The (110) surface plane of MgRhSb [F-43m, #216] (13.1 Å film) was studied in LDA, where its average DOS within approximately ±0.2 eV of the Fermi level equals 0.603 states/eV per atom.
A (001) thin film of FeCo6Ni2 (about 10 Å thick (on the ordered crystal's own axes), with Pd for the outermost Co) was studied in HSE06, where its average DOS within approximately ±0.2 eV of the Fermi level equals 0.328 states/eV per atom, its spin polarization ratio near the Fermi energy equals -29.55 % and its maximum atom-resolved spin moment equals 3.292 Bohr magnetons.
The (110) surface of Hf4VN4 [I4/m] (9.8 Å film) was studied in r²SCAN+SOC, where its average DOS within approximately ±0.2 eV of the Fermi level equals 0.445 states/eV per atom.
The (110) surface plane of Ir2Sn3 [C2/c, #15] (10.3 Å film) was studied in r²SCAN, where its average DOS within approximately ±0.2 eV of the Fermi level equals 0.442 states/eV per atom.